Within DFT-r2SCAN, YIrP in P2$_{1}$3 is found to have a density of states at the Fermi level with spin-orbit coupling of 0.21 per eV per atom and an E$_{coh}$ (SOC) of 5.96 eV per atom.

ordered Hf$_{0.5}$Zr$_{0.5}$Ta$_{2}$ in F-43m was studied in DFT-r2SCAN, where its L* value equals 79, its a* equals -1, its CIE b* equals -5 and its C* (CIELAB color) equals 5.